First-principles data

- ScCo₄Al₈ (#139), double counting: fixed, bands: r2scan, kelvin: 600: r²SCAN+DMFT at 600 K with a fixed double counting, paramagnetic DMFT spectral gap in the paramagnetic state 0.0 eV, DMFT quasiparticle mass enhancement m*/mb 1.30, γ per formula unit (DMFT) 22.2 mJ/(mol K²), DMFT long-time local moment along one axis in the paramagnetic state, maximum over sites 0.20 μ_B, largest instantaneous local magnetic moment along one axis from DMFT 1.32 μ_B
- LaYSiS₅ (#14): r²SCAN+rVV10 average volume per atom 22 Å^3/atom
- LaAl₃Te₆ (#181): r²SCAN+rVV10 net magnetic moment μ 0.0 μB per atom
- Nb₂MoZn₆ (#194): r²SCAN density 8.66 g/cm³, ΔE vs. competing phases -6 meV per atom, cohesive energy 3.23 eV per atom, total DOS at the Fermi energy 0.38 per eV per atom
- MoNi₂Cu (#51): r²SCAN density 9.66 g/cm³, ΔE vs. competing phases 44 meV per atom, cohesive energy 4.70 eV per atom, total DOS at the Fermi energy 0.62 per eV per atom
- ordered U₂Co₂Ga₀.₅Al₀.₅ (#10): r²SCAN maximum local magnetic moment 0.70 μ_B, magnetic polarization J 0.00 T, magnitude of the spin polarization at the Fermi level 0.00 %
- double perovskite La₂MnTiO₆: r²SCAN+U average volume per atom 13 Å^3/atom
- HfMo4C5 (I4/m): r²SCAN bulk modulus B0 282 GPa
- BiOsO₄ (#63), double counting: following, kelvin: 600: r²SCAN+DMFT at 600 K, paramagnetic DMFT spectral gap in the paramagnetic state 0.0 eV
- Al₂HfS₅ (#186): r²SCAN+rVV10 E_form -1.4 eV per atom
- Sc₂₁Mn₃Ni₄ (#187): the learned potential PET-OMATPES, at its own relaxed structure and not DFT's equilibrium volume predicted by a machine-learned interatomic potential 21.25 Å^3/atom, ML-potential energy of formation for structures optimised with the same potential -0.100 eV per atom, formation energy with respect to competing phases, with relaxations and energies from the same ML interatomic potential 74 meV per atom
- HgTeO₂F₂ (#63): r²SCAN net magnetic moment μ 0.0 μB per atom
- Ti₃MoN₅ (#8): r²SCAN net magnetic moment μ 0.0 μB per atom
- AgAs₂P (#122), (114) surface: r²SCAN+rVV10 (remark: may be polar) E_surf 0.6 J/m2
- PbTiO₃ (#13): r²SCAN E_form -2.5 eV per atom; vs observed: PbTiO3 (macedonite, P4mm): formation enthalpy = -1198.7 kJ/mol (298.15 K)
- Na₂Hg₃Ge₂ (#166): r²SCAN E_form 0.0 eV per atom